First-principles data

| Compound | Space group | System | Method | Remark | Highest zone-center phonon frequency [cm⁻¹] |
|---|---|---|---|---|---|
| rhombohedral AgPSe2 | R-3m, #166 | - | MACE-MPA-0 (machine-learned potential) | without LO-TO splitting | 291 |
| rhombohedral RbCrSe2 | R-3m, #166 | - | WC | without LO-TO splitting | 255 |
| Pb2Lu2O5 | P4/mmm | - | SOGGA | without LO-TO splitting | 736 |
| triclinic C23H11F5O2S2 | P-1, #2 | 1 GPa | rVV10 | without LO-TO splitting | 3194 |
| trigonal LuAgMo2O8 | P-3m1, #164 | - | PET-MAD-S 1.6+D3(BJ) (machine-learned potential) | without LO-TO splitting | 940 |
| cubic TaCo2 | Fd-3m, #227 | at the lattice parameters of PuCo2 | r²SCAN | doubtful; without LO-TO splitting | 291 |
| Pb5Se4Te | R3m | - | SevenNet-0 (machine-learned potential) | without LO-TO splitting | 146 |
| cubic PuPd3C | Pm-3m, #221 | - | LDA | without LO-TO splitting | 423 |
| monoclinic MnCoNiAu6 | Cm, #8 | - | SevenNet-0 (machine-learned potential) | without LO-TO splitting | 180 |
| tetragonal LuBiO4 | I4_1/amd, #141 | - | PBEsol | without LO-TO splitting | 679 |
| CuMnS2 | P63/mmc | - | MACE-MPA-0 (machine-learned potential) | without LO-TO splitting | 400 |
| rhombohedral Cd3ZnS2Te2 | R3m, #160 | - | Stillinger-Weber (force field) | without LO-TO splitting | 409 |
| CsIF6 | R-3 | - | PET-MAD-S 1.6 (machine-learned potential) | without LO-TO splitting | 569 |
| LaAu3O4 | Pm-3n | - | SevenNet-0 (machine-learned potential) | without LO-TO splitting | 325 |
| orthorhombic Ru6Al5Si | Cmmm, #65 | - | r²SCAN | without LO-TO splitting | 361 |
| orthorhombic ordered Ga0.2Al0.8N | Imm2, #44 | - | PBEsol | without LO-TO splitting | 777 |